Computed values

With r²SCAN, we obtain for Hf9Re4Fe (No. 194) a Fermi-level density of states g(EF) in the presence of SOC of 0.75 per eV per atom. Calculations on La5SbSe4 (No. 71) with r2SCAN+rVV10 yield a Bader volume averaged over La sites of 23.8 Å3, a Bader volume averaged over Sb sites of 41.2 Å3 and a Bader volume averaged over Se sites of 33.6 Å3.